First-principles data

an As dangling bond (backed by one As, one Ga and one In) near the interface of Al2O3 on As-terminated In0.5Ga0.5As(001), 1.4 Å into the In0.5Ga0.5As from interface 2, the lower As-terminated (001) face of In0.5Ga0.5As against Al2O3, total charge +1, reaction: As-H + H in a bond of the channel → bare As + H2; r²SCAN (remark: one path at one site in one model; the bonds that change differ from those named; the reactants have a lower arrangement; not checked against measurements); ΔE of the initial state vs. lone neutral DB, free H₂ and one hole at E_VBM(In₀.₅Ga₀.₅As) -0.24 eV